Computed values

## NbCo₂ (Fd3̄m), (111) plane strained biaxially by +1%
GGA-PBEsol results
a-axis length: 6.665 Å
ρ_calc: 9.457 g/cm3
average distance from each atom to its closest neighbor: 2.475 Å
distance from cobalt to the closest atom in its first coordination shell: 2.343 Å
largest Co–ligand distance in the first coordination shell: 2.370 Å
εzz (z normal to the (111) plane): -0.684 %
experiment: unstrained NbCo2 (MgCu2 type, Fd-3m): a = 6.755 Å

## EuRu₂BP (Cmcm)
PBE+U results
a-axis length: 4.048 Å
lattice constant b: 10.98 Å
length of lattice vector c: 7.148 Å

## HgS (P6₃mc)
GGA-PBEsol results
a-axis length: 4.164 Å
length of lattice vector c: 20.39 Å
ρ_calc: 7.569 g/cm3
average distance from each atom to its closest neighbor: 2.549 Å
experiment: HgS (cinnabar, P3121): density = 8.09 g/cm³

## SrMn₂Sb₂O₈ (R3̄)
PBE+U results
a-axis length: 5.398 Å
length of lattice vector c: 22.55 Å